When Al3PAsSb (P3m1) (-1.5% biaxial strain in the (0001) plane) is calculated with PBEsol, the volume is 23 Å³/atom.